DFT results

Task: estimate the r2SCAN result for AlInZn$_3$Se$_6$ (space group R3).
Answer: lattice parameter a 6.940 Å, c lattice constant 19.62 Å, ρ 4.941 g/cm³, nearest-neighbor distance averaged over all atoms 2.426 Å and avg. distance from Se to its 3 NNs 2.476 Å

Task: estimate the HSE06 result for Tl$_2$H$_2$I$_3$Br (space group Fmm2) (+0.5% biaxial strain in the (001) plane).
Answer: lattice parameter a 8.629 Å, cell length b 11.36 Å, c lattice constant 11.28 Å, ρ 5.236 g/cm³, nearest-neighbor distance averaged over all atoms 2.254 Å and min. H–1NN distance 1.522 Å

Task: estimate the r²SCAN+D3(BJ) result for P$_2$Se (space group C2/m).
Answer: lattice parameter a 11.03 Å, cell length b 3.310 Å, c lattice constant 8.960 Å, ρ 3.294 g/cm³, nearest-neighbor distance averaged over all atoms 2.261 Å and avg. distance from Se to its 2 NNs 2.293 Å

Task: estimate the r2SCAN result for RbAsS2 (space group Cc).
Answer: lattice parameter a 13.12 Å, cell length b 6.599 Å, c lattice constant 6.243 Å, ρ 2.889 g/cm³, nearest-neighbor distance averaged over all atoms 2.466 Å and conventional-cell β 107.3 deg

Q: What does HSE06 give for chalcopyrite silver gallium telluride (-2.25% uniaxial strain along [110])?
A: The lattice parameter a is 6.308 Å, the c lattice constant is 12.31 Å, the ρ is 5.867 g/cm³, the nearest-neighbor distance averaged over all atoms is 2.671 Å, the min. Te–1NN distance is 2.634 Å and the longest Te bond length in the first coordination shell is 2.790 Å.
As measured, unstrained AgGaTe2 (chalcopyrite, I-42d) has a = 6.301, c = 11.96 Å (298 K) and a density of 6.05 g/cm³ (X-ray).

Task: estimate the r2SCAN result for SnCuLa$_3$Se$_7$ (space group P6$_3$) (+1.2% biaxial strain in the (0001) plane).
Answer: lattice parameter a 10.90 Å, c lattice constant 6.285 Å, ρ 5.915 g/cm³, nearest-neighbor distance averaged over all atoms 2.593 Å, min. Sn–1NN distance 2.486 Å and longest Sn bond length in the first coordination shell 2.544 Å
When unstrained SnCuLa3Se7 (hexagonal, P63) is measured, a = 10.721, c = 6.277 Å and the density is 6.1208 g/cm³ (calculated from X-ray cell).

Task: estimate the r2SCAN result for In$_2$AuBaSi (space group I4mm).
Answer: lattice parameter a 4.661 Å, c lattice constant 11.62 Å, ρ 7.789 g/cm³ and nearest-neighbor distance averaged over all atoms 2.818 Å

Task: estimate the r2SCAN result for AlScCs$_2$Te$_4$ (space group C2) (+3% biaxial strain in the (001) plane).
Answer: lattice parameter a 8.708 Å, cell length b 14.03 Å, c lattice constant 6.593 Å, ρ 3.822 g/cm³, nearest-neighbor distance averaged over all atoms 3.005 Å and min. Te–1NN distance 2.641 Å

Q: What does HSE06 give for ZnCoSr$_2$O$_2$Se$_2$ (space group P3m1) (-0.5% uniaxial strain along [11-20]) (remark: not the ground state)?
A: The lattice parameter a is 4.028 Å, the c lattice constant is 11.80 Å, the ρ is 4.919 g/cm³, the nearest-neighbor distance averaged over all atoms is 2.169 Å, the min. Se–1NN distance is 2.488 Å and the longest Se bond length in the first coordination shell is 2.517 Å.

Task: estimate the r2SCAN result for NiAs-type SnPt (space group P6$_3$/mmc) (+1.5% biaxial strain in the (0001) plane).
Answer: lattice parameter a 4.198 Å, c lattice constant 5.433 Å, ρ 12.57 g/cm³, nearest-neighbor distance averaged over all atoms 2.747 Å, min. Pt–1NN distance 2.717 Å and longest Pt bond length in the first coordination shell 2.778 Å
Experimentally, unstrained SnPt (NiAs type, P63/mmc) has a = 4.103, c = 5.428 Å. Experimentally, unstrained SnPt (niggliite, nickeline group, P63/mmc) has a density of 13.18 g/cm³.

Q: What does r²SCAN+rVV10 give for ordered Sn$_{0.25}$Ge$_{0.75}$O (space group P1)?
A: The lattice parameter a is 4.809 Å, the cell length b is 5.114 Å, the c lattice constant is 5.348 Å, the ρ is 5.064 g/cm³, the nearest-neighbor distance averaged over all atoms is 1.936 Å and the min. Ge–1NN distance is 1.893 Å.

Task: estimate the HSE06 result for Ga$_2$Zn$_2$O$_5$ (space group R3m) (-1.5% biaxial strain in the (10-10) plane).
Answer: lattice parameter a 3.212 Å, c lattice constant 33.16 Å, ρ 5.988 g/cm³, nearest-neighbor distance averaged over all atoms 1.938 Å, min. O–1NN distance 1.838 Å and longest O bond length in the first coordination shell 2.113 Å